First-principles data

* h-BN, H–N complex (H_i–N_B), at the measured lattice, charge +1, C3v symmetry, local vibrational mode: the only one, mainly a stretch of N-H: r²SCAN Δω_harm (H→D at the defect) -759.4 cm⁻¹, ν(H)/ν(D) (harmonic, H → D at the defect) 1.354, harmonic wavenumber shift Δν for ¹⁵N-for-¹⁴N substitution at the defect's nitrogen atom -7.9 cm⁻¹
* polar orthorhombic (Pca21) ZrO2 with Te on 12.5% of the cation sites, stress-free, one quasi-random Zr28Te4O64 cell, single domain, axis 1 the long one and 3 along the polarization as counted from fluorite: HSE06 (remark: not checked against measurements) piezoelectric charge constant d33 -0.1 pm/V, piezoelectric charge constant d31 -5.1 pm/V, piezoelectric charge constant d32 -1.5 pm/V, piezoelectric charge constant d15 -7.9 pm/V, piezoelectric charge constant d24 8.0 pm/V, effective piezoelectric coefficient d33,f of a clamped film along c -1.99 pm/V
* InP3 (space group R-3m), r2SCAN structure: HSE06 + Boltzmann transport with a constant relaxation time (remark: the same calculation in r2SCAN missed its lab check on Hall coefficients for a constant mean free path; the mean Hall coefficient's sign depends on the scattering that is assumed) ordinary Hall coefficient for B ∥ a and ωcτ ≪ 1 at 295 K (RH < 0 for electrons) -106 ×10⁻¹⁰ m³/C, normal Hall coefficient at 295 K in a weak magnetic field parallel to c (negative for n-type conduction) -113 ×10⁻¹⁰ m³/C, 295 K ordinary Hall coeff. (low field, avg. over directions, − for electrons, + for holes) -108 ×10⁻¹⁰ m³/C
* amorphous Ga-Zn mixed oxide with a molar Ga-to-Zn ratio of 1:2, O atom (bonded to 2 Ga and 2 Zn at 1.89 to 2.45 Å), quenched sample no. 1, free of defects: HSE06 on r2SCAN geometries (remark: such values missed their lab check; a learned potential made the glass) NQCC C_Q for ¹⁷O 4.44 MHz
* perovskite SrTiO3 with 3 Sr replaced by Ba in a supercell of 4 formula units, lowest arrangement found, (001) film at -3% biaxial strain, space group P4mm, pseudocubic axes a ≤ b: r2SCAN+rVV10 (remark: this method missed its lab check; for one orientation of the dopants; the cell is polar, so this may be a frozen ferroelectric's response; r2SCAN+rVV10 missed a lab check of how strain shifts anatase's soft mode; omits the quantum motion that keeps real SrTiO3 non-polar) soft-mode frequency ωs in the a direction 182 cm⁻¹, polar soft-mode frequency ωSM along b 182 cm⁻¹, soft-mode frequency (E ∥ c) 173 cm⁻¹, fractional soft-mode contribution to ε_ion along a 0.44, fractional soft-mode contribution to ε_ion along b 0.44, soft-mode fraction of the ionic dielectric tensor component ε_ion,cc 0.43
* the reaction AlCpCl* → AlCl* + (Cp)* on Al/Co-terminated CoAl(110): rev-vdW-DF2 (remark: this method missed its lab check) ETS − EIS, with the adsorbed reactant as initial state 0.44 eV
* baddeleyite-type HfO2, Sc-on-Hf substitution (Sc_Hf), spin state with total moment 2 μB for defect charge +1 and 1 μB for defect charge 0: HSE06 (remark: the same atoms are lower as another defect; such energies were too low in their lab check) vertical transition energy for radiative electron capture, initial charge state +1 4.28 eV
* ZnEt2 adsorbed on bare bixbyite Y2O3(111), coverage 0.52 per nm², intact: ωB97M-V//r2SCAN+rVV10 (remark: not checked against measurements) E_ads (negative for stable adsorption) -1.93 eV